First-principles data

HfTiO4 (space group P-421m), (001) surface, 18.5 Å film by HSEsol → ionization energy 6.01 eV
L11 NiCu(11-20), 7.5-Å-thick slab by DFT-PBE → surface energy 1.99 J/m²
orthorhombic PtCu2(110) (space group No. 71), 10.9-Å-thick slab by DFT-r2SCAN → density of states within about 0.2 eV of the Fermi level 0.378 states/eV per atom
rhombohedral RuCo3GeSi3 (space group No. 146), Pd_Ru, substituted fraction x = 1/4 by DFT-r2SCAN (remark: doubtful: it includes the strain energy of another functional's geometry) → substitution energy 0.83 eV
trigonal TaNb2C3 (space group No. 164) by PET-OMat-S (machine-learned potential) → formation energy -0.56 eV per atom
rhombohedral yttrium orthoscandate (space group No. 161) by DFT-PBE (remark: doubtful) → formation energy -3.55 eV per atom
orthorhombic Ga2AsCl(010) (space group No. 31), 8.4-Å-thick slab by r²SCAN+D3(BJ) (remark: doubtful: the cell's symmetry or starting geometry may have kept it from a lower structure) → density of states within about 0.2 eV of the Fermi level 0.092 states/eV per atom
rhombohedral Hg2SeTe (space group No. 160), Ag_Hg (next to 3 Se and 1 Te), substituted fraction x = 1/14 by DFT-r2SCAN (remark: doubtful) → substitution energy 0.49 eV
K3As (space group P63/mmc), Ca substituting for K (11-fold site), 16.7% Ca by DFT-PBEsol → lattice constant a 5.668 Å, lattice constant c 10.17 Å, mean distance from the doped site to its 11 nearest neighbours 3.622 Å, change in volume per atom -1.630 %
cubic chromium monosilicide(001) (space group No. 198), 11.4-Å-thick slab by DFT-r2SCAN (remark: doubtful) → density of states within about 0.2 eV of the Fermi level 0.939 states/eV per atom
marcasite-type chromium diantimonide(001), 6.3-Å-thick slab by DFT-PBEsol → work function 4.24 eV
rhombohedral InSbSeTe2 (space group No. 160) by PBE+D3(BJ) → lattice constant a 4.179 Å, lattice constant c 28.64 Å, density 6.562 g/cm³, mean distance to the nearest neighbour 2.921 Å, mean spacing of the layers 9.548 Å
CdGa4As4Se (space group R3m), (11-20) surface, 8.2 Å film by MACE-MPA-0 (machine-learned potential) → surface energy 0.46 J/m²
ZnPb (space group P4/mmm) by DFT-PBEsol (remark: doubtful: the k-mesh, or the interpolation on it, may be too coarse) → volume 22.7 Å³ per atom
trigonal CdZnSe2(11-20) (space group No. 156), 10.3-Å-thick slab by DFT-r2SCAN → mean distance to the nearest neighbour 2.473 Å, distance between the film's outermost nuclei 8.921 Å, shortest distance between two atoms 2.375 Å
trigonal Mo2Se3Te (space group No. 156), neutral Cu_i, vs. pure elements, 24 atoms/cell by PBE+D3(BJ) → formation energy 1.53 eV
rhombohedral Zn2Sc3GaO8 (space group No. 166) by MACE-MPA-0+D3(BJ) (machine-learned potential) → volume 11.7 Å³ per atom
monoclinic silicon(IV) selenide (space group No. 14) by r²SCAN+D3(BJ) → lattice constant a 6.308 Å, lattice constant b 16.98 Å, lattice constant c 6.172 Å, β of the conventional cell 100.8 °
tetragonal Ni2ZnGa(110) (space group No. 123), 10.1-Å-thick slab by DFT-r2SCAN → density of states within about 0.2 eV of the Fermi level 0.549 states/eV per atom
Al2Cu, (110) film, about 8 Å thick by DFT-PBEsol → work function 4.68 eV
rhombohedral GaAlSb2 (space group No. 160), neutral Ga_Sb (next to 3 Al and 1 Ga), vs. pure elements, 28 atoms/cell by PET-OMAD-S+D3(BJ) (machine-learned potential) → formation energy 1.79 eV
monoclinic GaAl6P7 (space group No. 8), neutral V_P (site 6 of 7), simulation box of 42 atoms by DFT-r2SCAN → mean outward shift of the defect site's first shell of neighbours -0.167 Å, largest shift of a host atom 0.240 Å
ε-Ag3Sn by MACE-MPA-0 (machine-learned potential) → formation energy -0.02 eV per atom; vs lab value: formation enthalpy = -16.8 kJ/mol, or -0.0435 eV/atom (298 K)
rhombohedral PdCuGe4 (space group No. 166) by r²SCAN+rVV10 → density of states within about 0.4 eV of the Fermi level 0.342 states/eV per atom
cubic barium magnesium rhenium oxide (space group No. 225), neutral V_Ba, vs. pure elements, 30 atoms/cell by WC (remark: doubtful: it includes the strain energy of another functional's geometry) → formation energy 5.33 eV
tetragonal plumbous oxide (space group No. 129) by rVV10 → formation energy -1.24 eV per atom; vs lab value: formation enthalpy = -217.3 kJ/mol (litharge, 298 K)
gamma-YPS(010), 16.2-Å-thick slab by MACE-MPA-0+D3(BJ) (machine-learned potential) → surface energy 1.29 J/m²
monoclinic In6Al2P6SbAs (space group No. 8) by PET-MAD-S 1.6 (machine-learned potential) → shear modulus (Hill average) 31.42 GPa, Young's modulus (Hill average) 80.86 GPa, highest zone-centre vibration of the computed cell 420.7 cm⁻¹, energy of mixing from In3AlP3As and In3AlP3Sb in the Aem2 structure 3.918 meV/atom
Al3N2As (space group Imm2), neutral As-on-N antisite, 30-atom cell, from the pure elements by r²SCAN+SOC (remark: doubtful: it includes the strain energy of another functional's geometry) → formation energy 2.87 eV
BaSc4Si3 (space group P4/mmm), neutral Sc vacancy, 32-atom cell, from the pure elements by DFT-PBE → formation energy 1.94 eV
orthorhombic Sc6Al3InN10 (space group No. 38) by DFT-r2SCAN → electron effective mass 0.30 electron masses
hexagonal HfReSi(10-10) (space group No. 189), 6.0-Å-thick slab by optB88-vdW → work function 4.49 eV